BaPd5Sn3 (Cmcm), (021) surface; r²SCAN; surface energy γ: 1.0 J/m2
ZnGeTeO₆ (#102); r2SCAN+rVV10; calculated bandgap: 1.5 eV
LiCrTiO₄ (#74); r²SCAN; shear modulus G: 77 GPa; Young modulus: 196 GPa
Ag16CdZn7Si8Se32 (I-4); r2SCANh; density: 5.39 g/cm3; decomposition energy (negative if stable): 1 meV atom⁻¹
alpha-PtO₂ (#164); optB86b-vdW; net spin moment: 0.0 μB/atom
Zr₅Sb₃Se (#193); r²SCAN; ΔE_f: -1.0 eV atom⁻¹
PuNi3-type YIr₃, (0001) facet; r²SCAN; E_ad (intact H₂, r2SCAN): -0.28 eV
CdZr(AsO₄)₂ (#119); r²SCAN; density: 5.44 g/cm3; decomposition energy (negative if stable): 12 meV atom⁻¹; crystal binding energy relative to isolated atoms: 4.91 eV atom⁻¹